When the gas-phase dissociative ionization e⁻ + BHEt2 → BHEt⁺ + C2H5 + 2 e⁻ is calculated with PBE0-D3(BJ)//ωB97X-D3(BJ) (remark: not checked against measurements), the thermodynamic threshold (T = 0 K) is 11.08 eV.
When the gas-phase dissociative electron attachment e⁻ + (SiMeCl2)2 → SiMeCl2⁻ + SiMeCl2 (parent molecule: 1,1,2,2-tetrachloro-1,2-dimethyldisilane) is calculated with CCSD(T)//ωB97X-D3(BJ) (remark: not checked against measurements), the thermodynamic threshold (T = 0 K) is 1.22 eV.
When the gas-phase electron-impact dissociative ionization TaF$_4$(OH) + e⁻ → F⁺ + TaF$_3$(OH) + 2e⁻ is calculated with PBE0-D3(BJ)//ωB97X-D3(BJ) (remark: not checked against measurements), the thermodynamic threshold (T = 0 K) is 23.33 eV.
When the ionizing electron–GeH$_2$(OH)$_2$ collision producing GeH$_2$(OH) + OH⁺ + 2e in the gas phase is calculated with B2GP-PLYP-D3(BJ)//ωB97X-D3(BJ) (remark: not checked against measurements), the thermodynamic threshold (T = 0 K) is 17.40 eV.
When the gas-phase dissociative ionization e⁻ + OEt → MeCHO⁺ + H + 2 e⁻ (parent molecule: ethoxyl radical) is calculated with r²SCAN-D4//ωB97X-D3(BJ) (remark: not checked against measurements; a structure keeps a stray imaginary mode), the thermodynamic threshold (T = 0 K) is 10.72 eV.
When the gas-phase EI fragmentation HfOF$_2$ + e⁻ → [HfOF]⁺ + F + 2e⁻ is calculated with CCSD(T)//ωB97X-D3(BJ) (remark: not checked against measurements), the thermodynamic threshold (T = 0 K) is 14.08 eV.
When HfO⁻ formation by electron attachment to gas-phase HfOF with loss of a neutral fluorine atom is calculated with CCSD(T)//ωB97X-D3(BJ) (remark: not checked against measurements), the thermodynamic threshold (T = 0 K) is 5.12 eV.
We ran B2GP-PLYP-D3(BJ)//ωB97X-D3(BJ) on the gas-phase dissociative ionization e⁻ + GeCl3(NEt2) → GeCl2(NEt2)⁺ + Cl + 2 e⁻ (remark: not checked against measurements) and found that its thermodynamic threshold (T = 0 K) is 10.88 eV.
We ran PBE0-D3(BJ)//ωB97X-D3(BJ) on the gas-phase dissociative ionization e⁻ + Te(OH)(OEt) → Te(OEt) + OH⁺ + 2 e⁻ (remark: not checked against measurements) and found that its thermodynamic threshold (T = 0 K) is 15.72 eV.
When the gas-phase ion-pair formation e⁻ + PtCl3 → PtCl2⁺ + Cl⁻ + e⁻ is calculated with r²SCAN-D4//ωB97X-D3(BJ) (remark: not checked against measurements), the thermodynamic threshold (T = 0 K) is 8.87 eV.
When the gas-phase ion-pair formation e⁻ + AsO(OH) → As(OH)⁺ + O⁻ + e⁻ is calculated with CCSD(T)//ωB97X-D3(BJ) (remark: not checked against measurements), the thermodynamic threshold (T = 0 K) is 12.67 eV.
When the gas-phase electron-impact dissociative ionization BFCl$_2$ + e⁻ → F⁺ + BCl$_2$ + 2e⁻ is calculated with ωB97M-V//ωB97X-D3(BJ) (remark: not checked against measurements), the thermodynamic threshold (T = 0 K) is 24.60 eV.